Calculated properties

Within optB88-vdW//r²SCAN+rVV10, the reaction HfCp2Me2 → Hf(C5H5)Me2* + C5H5* (HfCp2Me2 = bis(cyclopentadienyl)dimethylhafnium) at a full inhibitor layer of bis(dimethylamino)dimethylsilane (bound by SiMe2(NMe2)2 → SiC6H17N2* + ½ H2; 1.9 per nm²), less one molecule per cell, on clean (0001) facet of Ru (in-plane cell area 1.57 nm²) (remark: not checked against measurements; a product has no bond to the surface, and might desorb) is found to have a reaction energy (from the separated reactants to the adsorbed products) of -0.23 eV.
Within rev-vdW-DF2//r²SCAN+rVV10, the reaction N-H* + MoCp2H2 → N-MoH(C5H5)2* + H2 (MoCp2H2 = bis(cyclopentadienyl)dihydridomolybdenum) at a full inhibitor layer of acetic acid (bound by AcOH + NH2* → C2H3O2* + NH3; 4.3 per nm²), less one molecule per cell, on amorphous Si3N4 with 4.3 NH2 and 4.3 NH per nm² (1.16 nm² cell) (remark: not checked against measurements; its edge-sharing tetrahedra may be unusually reactive; one patch of a glass that a learned potential made; the slab has a lower form) is found to have a reaction energy (from the separated reactants to the adsorbed products) of 0.89 eV and a reaction energy (from the separated reactants to the separated products) of 0.97 eV.
Within optB88-vdW//r²SCAN+rVV10, the reaction O-H* + Ru(EtCp)2 → O-Ru(EtCp)* + EtCpH (Ru(EtCp)2 = bis(ethylcyclopentadienyl)ruthenium) at a full inhibitor layer of (dimethylamino)dimethyl(3,3,3-trifluoropropyl)silane (bound by SiMe2(C2H4CF3)(NMe2) + H* → SiC5H10F3* + C2H7N; 2.1 per nm²) on amorphous SiO2 with 4.1 OH per nm² (1.45 nm² cell) (remark: not checked against measurements; one patch of a glass that a learned potential made; the slab has a lower form) is found to have a reaction energy (from the separated reactants to the adsorbed products) of 0.87 eV.
Within optB88-vdW//r²SCAN+rVV10, the reaction F* + Hf(NMe2)4 → NMe2* + HfF(NMe2)3 (Hf(NMe2)4 = tetrakis(dimethylamido)hafnium) on F-terminated amorphous HfO$_2$ (6.7 F nm⁻²) (in-plane cell area 1.19 nm²) (remark: not checked against measurements; one patch of a glass that a learned potential made; the slab has a lower form) is found to have a reaction energy (from the separated reactants to the adsorbed products) of -2.35 eV, a reaction energy (from the separated reactants to the separated products) of -0.25 eV and a desorption energy of the gaseous product of 2.10 eV.
Within r²SCAN+rVV10, the reaction Ru(PhEt)(Et-chd) → Ru(PhEt)* + Et-chd* (Ru(PhEt)(Et-chd) = (1-ethyl-1,4-cyclohexadiene)(ethylbenzene)ruthenium) on clean (111) facet of Cu (in-plane cell area 1.48 nm²) (remark: not checked against measurements) is found to have a reaction energy (from the separated reactants to the adsorbed products) of -1.99 eV.
Within r²SCAN+rVV10, the reaction C8H20NSi* + H2 → SiMe2(nBu)(NMe2) + H* at a full inhibitor layer of butyl(dimethylamino)dimethylsilane (bound by SiMe2(nBu)(NMe2) → SiC8H20N* + ½ H2; 2.0 per nm²) on clean (110) facet of W (in-plane cell area 1.48 nm²) (remark: this method missed its lab check on layers' densities and losses) is found to have a reaction energy (from the separated reactants to the adsorbed products) of -0.41 eV, a reaction energy (from the separated reactants to the separated products) of 0.45 eV and a desorption energy of the gaseous product of 0.87 eV.
Within r²SCAN+rVV10, the reaction Mo(CO)6 → Mo(CO)5* + CO* at a full inhibitor layer of butanethiol (bound by BuSH → C4H9S* + ½ H2; 5.6 per nm²), less one molecule per cell, on bare TiN(100) slab (in-plane cell area 1.78 nm²) (remark: not checked against measurements; other bonds change too; the reference layer relaxed to a lower form) is found to have a reaction energy (from the separated reactants to the adsorbed products) of 0.92 eV.
The reaction O-H* + MoO2Cl2 → O-MoO2Cl* + HCl at a full inhibitor layer of ethanol (bound by EtOH + OH* → C2H5O* + H2O; 3.4 per nm²) on amorphous MoO$_3$ with 4.1 OH/nm² (model of the native oxide on Mo) (in-plane cell area 1.46 nm²) was studied in HSE06-D3(BJ)//r²SCAN+rVV10 (remark: not checked against measurements; one patch of a glass that a learned potential made), where its reaction energy (from the separated reactants to the adsorbed products) equals 0.16 eV.
The reaction C5H14NSi* → CH2* + C4H12NSi* at a full inhibitor layer of (dimethylamino)trimethylsilane (bound by SiMe3(NMe2) → SiC5H14N* + ½ H2; 2.0 per nm²) on bare Mo(110) (1.54 nm² cell) was studied in RPBE//r²SCAN+rVV10 (remark: r2SCAN+rVV10 missed its lab check on layers' densities and losses; the products may lie far above their lowest places), where its reaction energy (to the adsorbed products) equals -0.03 eV.
The reaction Ru(EtCp)2 → C14H17Ru* + H* (by C-H scission; Ru(EtCp)2 = bis(ethylcyclopentadienyl)ruthenium) on bare TiC(100) slab (in-plane cell area 1.21 nm²) was studied in r²SCAN+rVV10 (remark: not checked against measurements), where its reaction energy (from the separated reactants to the adsorbed products) equals -0.23 eV.